DFT results

Cu₂MgO₄ [R3m] by DFT-r2SCAN -> phonon band center 362 cm⁻¹, Debye temperature from the first moment of the phonon density of states 694 K, largest phonon DOS gap 39 cm⁻¹, zero-point energy 67.3 meV/atom, cV(298 K) 0.621 kJ/(kg K)
BiMnIn₂S₆ [P-1] by DFT-r2SCAN -> average frequency weighted by the Bi partial VDOS 75 cm⁻¹, average frequency weighted by the Mn partial VDOS 174 cm⁻¹, average frequency weighted by the In partial VDOS 120 cm⁻¹, average frequency weighted by the S partial VDOS 220 cm⁻¹
K₂LiAlH₆ [R-3m] by DFT-r2SCAN -> average frequency weighted by the K partial VDOS 126 cm⁻¹, average frequency weighted by the Li partial VDOS 317 cm⁻¹, average frequency weighted by the Al partial VDOS 294 cm⁻¹, average frequency weighted by the H partial VDOS 956 cm⁻¹
BaCuP [P-6m2] by DFT-r2SCAN -> average frequency weighted by the Ba partial VDOS 90 cm⁻¹, average frequency weighted by the Cu partial VDOS 128 cm⁻¹, average frequency weighted by the P partial VDOS 224 cm⁻¹
Fe3C-type Pt₃Si by DFT-r2SCAN -> average frequency weighted by the Pt partial VDOS 104 cm⁻¹, average frequency weighted by the Si partial VDOS 315 cm⁻¹
Ag₂MnGeTe₄ [I-42m] by r2SCAN+rVV10 -> phonon band center 114 cm⁻¹, Debye temperature from the first moment of the phonon density of states 218 K, largest phonon DOS gap 23 cm⁻¹, zero-point energy 21.1 meV/atom, cV(298 K) 0.226 kJ/(kg K)
KPrSiS4 [P21] by r2SCAN+rVV10 -> average frequency weighted by the K partial VDOS 100 cm⁻¹, average frequency weighted by the Pr partial VDOS 108 cm⁻¹, average frequency weighted by the Si partial VDOS 402 cm⁻¹, average frequency weighted by the S partial VDOS 239 cm⁻¹
Hf₃NiPd₃As₄ [Pm] by DFT-r2SCAN -> average frequency weighted by the Hf partial VDOS 116 cm⁻¹, average frequency weighted by the Ni partial VDOS 155 cm⁻¹, average frequency weighted by the Pd partial VDOS 126 cm⁻¹, average frequency weighted by the As partial VDOS 188 cm⁻¹
InWO₂ [C2/m] by r2SCAN+U -> phonon band center 267 cm⁻¹, Debye temperature from the first moment of the phonon density of states 513 K, largest phonon DOS gap 46 cm⁻¹, zero-point energy 49.7 meV/atom, cV(298 K) 0.254 kJ/(kg K)
RbZn₄As₃ [P4/mmm] by DFT-r2SCAN -> average frequency weighted by the Rb partial VDOS 63 cm⁻¹, average frequency weighted by the Zn partial VDOS 122 cm⁻¹, average frequency weighted by the As partial VDOS 143 cm⁻¹
Ag₅(PO₄)Se [P4/nmm] by DFT-r2SCAN -> average frequency weighted by the Ag partial VDOS 89 cm⁻¹, average frequency weighted by the P partial VDOS 602 cm⁻¹, average frequency weighted by the O partial VDOS 476 cm⁻¹, average frequency weighted by the Se partial VDOS 133 cm⁻¹
Tb₂NiMnO₆ [P2₁/c] by r2SCAN+U -> average frequency weighted by the Tb partial VDOS 136 cm⁻¹, average frequency weighted by the Ni partial VDOS 240 cm⁻¹, average frequency weighted by the Mn partial VDOS 353 cm⁻¹, average frequency weighted by the O partial VDOS 439 cm⁻¹
Mg₂PdF₈ [C2/m] by DFT-r2SCAN -> average frequency weighted by the Mg partial VDOS 319 cm⁻¹, average frequency weighted by the Pd partial VDOS 282 cm⁻¹, average frequency weighted by the F partial VDOS 329 cm⁻¹
ZnSi64 [P-43m] by DFT-r2SCAN -> phonon band center 328 cm⁻¹, Debye temperature from the first moment of the phonon density of states 630 K, largest phonon DOS gap 0 cm⁻¹, zero-point energy 61.0 meV/atom, cV(298 K) 0.694 kJ/(kg K)
Ni₂HfGeO₆ [R3] by r2SCAN+U -> average frequency weighted by the Ni partial VDOS 229 cm⁻¹, average frequency weighted by the Hf partial VDOS 158 cm⁻¹, average frequency weighted by the Ge partial VDOS 275 cm⁻¹, average frequency weighted by the O partial VDOS 471 cm⁻¹
genthelvite (Zn₄Be₃Si₃O₁₂S) by DFT-r2SCAN -> average frequency weighted by the Zn partial VDOS 181 cm⁻¹, average frequency weighted by the Be partial VDOS 682 cm⁻¹, average frequency weighted by the Si partial VDOS 599 cm⁻¹, average frequency weighted by the O partial VDOS 533 cm⁻¹, average frequency weighted by the S partial VDOS 274 cm⁻¹